[HSE06 (relaxed in HSE06)] interstitial O in amorphous InGaZnO4, at a site where it rests at charge 0 as a peroxide ion, with O bonded to Zn at 1.97 Å, Zn at 2.02 Å, In at 2.52 Å, and O bonded to Ga at 1.92 Å, In at 2.23 Å (remark: a learned potential made the glass; not checked against measurements, and a related check on crystals missed; one site in one model; a lower form of another sort isn't counted): transition level below conduction band (0/-1) = 0.33 eV, transition level below conduction band (-1/-2) = 1.32 eV, transition level above valence band (0/-1) = 2.20 eV, transition level above valence band (-1/-2) = 1.20 eV
[ωB97M-V//ωB97X-D3(BJ)] gas-phase dissociation TaCl4(NEt2) → TaCl4 + NEt2 (remark: not checked against measurements): bond dissociation energy at 0 K = 3.21 eV
[transition-state theory on r2SCAN+rVV10] native oxide of molybdenum, modeled as amorphous MoO3 with 4.1 OH per nm², reaction MoO2Cl2 → MoO2Cl* + Cl*, 1.46 nm² surface unit cell, gas-phase pressure of 10 Pa (remark: this method missed its lab check on sticking probabilities; a lower path may exist; from a constrained structure, not a true saddle; one patch of a glass that a learned potential made; with estimated vibrations): log10 of the prefactor of the reaction from the adsorbed state in s⁻¹ (250 °C) = 13.2, log10 of the rate constant of the reaction from the adsorbed state in s⁻¹ (250 °C) = 8.6
[DD-r2SCAN] beta-Si3N4, boron atom occupying a silicon lattice site, energetically preferred configuration in each charge state (remark: the supercell may bias an open shell's anisotropy; not checked against measurements): slope of the formation energy with tensile biaxial strain in the (001) plane (charge 0) = 93 meV/%, slope of the formation energy with tensile strain under uniaxial stress along [100] (charge 0, minimum over orientations) = 17 meV/%, slope of the formation energy with tensile strain under uniaxial stress along [100] (charge 0, maximum over orientations) = 37 meV/%
[r2SCAN + SOC] Bi5Cu4S10 (C2/m), r2SCAN structure, axes b < c < a: mean Fermi velocity = 2.31 ×10⁵ m/s
[B3LYP-D4/C-PCM] first transition state in the aqueous cleavage of the Si-C bond of Si(OH)3-CH2Si(OH)3 (a cluster model of SiC or SiCO) by OH⁻, 3 further explicit waters, etchant at 1 mol/L, associative path; at this point: Si-O forms and H transfer: Si-C distance (bond to the leaving group) = 1.888 Å, magnitude of the imaginary frequency = 752 cm-1, Si-O distance (forming bond) = 1.974 Å, angle between the forming bond and the bond to the leaving group = 86 degrees
[B2GP-PLYP-D3(BJ)//ωB97X-D3(BJ)] gas-phase electron-impact dissociative ionization e + CFI3 → CI3⁺ + F + 2e (remark: this method's mean absolute error is over its lab check's limit): thermochemical threshold energy at 0 K = 11.47 eV
[ωB97X-D3(BJ)] gaseous AuF3, name: gold trifluoride: zero-point energy = 0.157 eV